Computed values

We ran r²SCAN+rVV10 on one Ru atom on free-standing nanoporous graphene with a pore made by removing one carbon hexagon, its 6 rim atoms replaced by N (adsorbed state, relaxed) (remark: the spin state depends on the k-mesh) and found that its m_Hirshfeld(Ru) is 3.10 μB and its net spin moment is 3.97 μB.
When Cl_As in cubic GaAs is calculated with DD-RSH-CAM, the highest stable charge state is 2 e and the lowest value of q among the stable charge states is 0.00 e.
When the reaction [C2H5O]* + Ru(EtCp)2 → EtCp* + [C2H5O]Ru(EtCp) (Ru(EtCp)2 = bis(ethylcyclopentadienyl)ruthenium) at a full inhibitor layer of ethanol (bound by EtOH + OH* → C2H5O* + H2O; 5.4 per nm²) on OH-terminated amorphous Al2O3 (7.2 OH nm⁻²) (surface cell area 1.11 nm², p = 10 Pa) is calculated with transition-state theory on rev-vdW-DF2//r²SCAN+rVV10 (remark: not checked against measurements; from a constrained structure, not a true saddle; one patch of a glass that a learned potential made; the slab has a lower form; with estimated vibrations), the log10(k/s⁻¹) from the adsorbed state at 250 °C is -34.7.
When a free-standing 0.46 nm thick (111) film of Mo (Im-3m) (5 atomic layers, 300 K, current along [1-21]) is calculated with PBEsol + non-self-consistent spin-orbit coupling on rescaled r²SCAN geometries (remark: not checked against measurements; very sensitive to the Fermi level), the ballistic Landauer conductance per unit width at μ − EF = -0.2 eV is 4.27 G₀/nm, the ballistic Landauer conductance per unit width at μ − EF = -0.1 eV is 4.97 G₀/nm, the ballistic Landauer conductance per unit width at μ − EF = +0.1 eV is 0.935 G₀/nm and the ballistic Landauer conductance per unit width at μ − EF = +0.2 eV is 1.21 G₀/nm.
When Cu_i in monoclinic HfO2 (spin state with total moment 0 μB for defect charge +1 and 1 μB for defect charge 0) is calculated with DD-r²SCAN + one-dimensional multiphonon theory with HSE06 coupling (remark: one charge is never the lowest (negative U); from an extrapolated curve; near or past the s-wave limit, so it only shows fast capture; such values missed their lab check badly, and real capture can be far faster), the σn (direct multiphonon, 300 K, q = +1) is 7.8e-13 cm².
When the gas-phase reaction VBr4 → VBr3 + Br is calculated with ωB97M(2)//PBE0-D3(BJ) (remark: the program warned about an electronic state), the BDE at 298 K is 271.9 kJ/mol.
We ran PBEsol + Boltzmann transport with a constant mean free path on SrHg3 (P63/mmc) (cell and coordinates from the r²SCAN meta-GGA) (remark: the same calculation in r2SCAN missed its lab check; a component's sign depends on the scattering that is assumed) and found that its ordinary Hall coefficient for B ∥ a and ωcτ ≪ 1 at 295 K (RH < 0 for electrons) is -3.49 ×10⁻¹⁰ m³/C, its ordinary part of the weak-field Hall coefficient at 295 K for H//c (RH < 0 if electron-like) is 1.93 ×10⁻¹⁰ m³/C and its orientationally averaged weak-field ordinary Hall coefficient at 295 K is -1.69 ×10⁻¹⁰ m³/C.
We ran transition-state theory on r²SCAN+rVV10 on HfCl4 adsorbed on a full inhibitor layer of bis(dimethylamino)dimethylsilane (bound by SiMe2(NMe2)2 + 2 H* → SiC4H13N* + C2H7N; 2.0 per nm²) on a-WO3 with 4.1 OH/nm² (W native oxide model) (cell footprint 1.46 nm²) (remark: not checked against measurements; one patch of a glass that a learned potential made; other bonds change too; with estimated vibrations) and found that its activation energy for molecular desorption from the Arrhenius equation at 250 °C is 1.34 eV, its log10 of the prefactor of molecular desorption in s⁻¹ at 250 °C is 17.8, its lg(k_des/s⁻¹), molecular desorption, T = 150 °C is 1.9, its lg(k_des/s⁻¹), molecular desorption, T = 250 °C is 4.9 and its lg(k_des/s⁻¹), molecular desorption, T = 350 °C is 7.0.
When acetic acid adsorbed on bare hexagonal La2O3(0001) (coverage 0.83 per nm², intact) is calculated with ωB97M-V//r²SCAN+rVV10 (remark: at best metastable, as a reacted form is lower in r2SCAN+rVV10), the adsorption energy, negative when adsorption is favourable is -1.08 eV.
When IrH(CO)3 + SiH4 → IrH2(SiH3)(CO)3 (gas phase, oxidative addition) is calculated with CCSD(T)//ωB97X-D3(BJ) (remark: the same calculation in ωB97M-V missed its lab check on transition metals' reaction enthalpies), the ΔrH(298 K) is -115.6 kJ/mol.
We ran r²SCAN+rVV10 on amorphous SiO2 with OH (rearranged, 1.4 HCl adsorbed per nm²) (simulation cell with a 1.45 nm² cross-section parallel to the surface) (remark: a rebuilt layer, which a real surface needn't reach; from a provisional projection; one patch of a glass that a learned potential made) and found that its initial mean ICOHP of intact O–Si backbonds, surface O later bonded to 1 added H is -8.94 eV and its bond-averaged ICOHP for intact back bonds from surface O with 1 added H to neighboring Si, after modification is -8.82 eV.
We ran ωB97M-V//ωB97X-D3(BJ) on the gas-phase fragmentation of AsI2⁺ to I⁺ and neutral AsI (remark: not checked against measurements) and found that its D(0 K) is 4.07 eV.